At the r2SCAN+rVV10 level, Mo(100) on top of Ba3V2O8(01-12) shows a shortest distance across of 1.99 Å and an interface dipole of 1.48 eV.

According to r2SCAN+rVV10, ZnF2(101) on top of WS2(0001) has a work of separation of 0.338 J/m², a shortest distance across of 2.86 Å and an interface dipole of 0.444 eV.

According to r2SCAN+rVV10, Cr2AlC(0001) on top of LaPd3(111) has a work of separation of 3.22 J/m², a shortest distance across of 2.52 Å and a contact potential of 1.01 eV.

According to r2SCAN+rVV10 with HSE06 band edges, BiTaO4(010) on cubic ZrO2(110) has a valence offset (film less substrate) of 0.207 eV and a conduction offset (film less substrate) of -0.575 eV.

At the r2SCAN+rVV10 level, Al2Ge2O7(110) on top of InP(110) shows a work of separation of 1.11 J/m², a shortest distance across of 1.60 Å and an interface dipole of 0.467 eV.

According to r2SCAN+rVV10, Nb(111) on top of Ga4GeO8(20-1) has a shortest distance across of 2.02 Å and an interface dipole of -2.37 eV.

According to r2SCAN, tetragonal O1 Sc4 Tl2 (I4/mmm) has a formation energy of -1.20 eV/atom.

According to r2SCAN+rVV10, Pm-3m LaCd(111) on P-6m2 InSe(0001) (remark: this method failed a lab check: work of separation) has a work of separation of 2.04 J/m².

According to r2SCAN+rVV10, TmTl(110) on top of Ba4As2O(001), coincidence cell 2 (remark: this method failed a lab check: work of separation) has a work of separation of 0.919 J/m².

At the r2SCAN+rVV10 with HSE06 band edges level, a PrHg(100)/Cu2SiS3(010) stack (remark: this method failed a lab check: a barrier's change between two metals on one substrate; 4f levels left out) shows an electron barrier of 0.806 eV and a hole barrier of 1.70 eV.

According to r2SCAN+rVV10, rhombohedral GeTe(11-20) on top of hexagonal Si3N4(11-20) has a work of separation of 1.69 J/m², a shortest distance across of 1.94 Å and an interface dipole of -2.31 eV.

At the r2SCAN+rVV10 with HSE06 band edges level, F-43m ZnS(100) on Pnma SrCO3(101) shows a valence offset (film less substrate) of 2.09 eV and a conduction offset (film less substrate) of -0.904 eV.